Calculated properties

Within r2SCAN+rVV10, a Hf atom (bonded to 4 N, and to 2 N of the surface) of intact adsorbed Hf(NMe2)4 on (10-10)-oriented β-Si3N4 with surface concentrations of 4.5 × 10¹⁴ NH2/cm² and 4.5 × 10¹⁴ NH/cm² (surface concentration Γ = 0.76 nm⁻²) is found to have a shortest Hf–N bond length of 2.08 Å, a maximum Hf–N bond length of 2.18 Å, a r(Hf_ads–N_surf) of 2.40 Å and a Δz above the uppermost heavy atom of the adsorbate-free surface of 1.8 Å.